First-principles data

compound  system  theory  remark  quadrupole coupling C_Q of ¹⁷O [MHz]  field-gradient asymmetry η
In-Ga-Zn oxide (amorphous, 5:1:3 metal atomic ratio)  O atom (bonded to 1 In and 3 Zn at 1.96 to 2.24 Å), quenched, defect-free, sample ID 3  DFT (r2SCAN)  such values missed their lab check; a learned potential made the glass  3.29  0.15